r2SCAN gives an In atom (bonded to 6 O; 3.79 Å from the defect) at interstitial H (charge +1; as a hydroxyl; nearest metals In at 2.4 Å, Ga at 2.7 Å, In at 2.7 Å, In at 2.8 Å and In at 2.9 Å) in indium gallium oxide (amorphous, 3 In per 1 Ga) (remark: such values missed their lab check, which had only other elements; a learned potential made the glass) a quadrupole coupling C_Q of ¹¹⁵In of 151 MHz and a field-gradient asymmetry η of 0.77.
optB88-vdW//rev-vdW-DF2 gives the reaction Mo(C6H6)2* → Mo(cyclo[CCHCHCHCHCH])(C6H6)* + H* on Si-terminated tetragonal MoSi2(112) (remark: the same calculation in rev-vdW-DF2 missed its lab check; the barrier may be too low, as DFT didn't follow the whole path; no saddle, as the path falls straight to the products) an energy of the proposed path's top above the adsorbed reactant of 0.52 eV and an energy of the proposed path's top relative to the gas-phase reactant of -0.65 eV.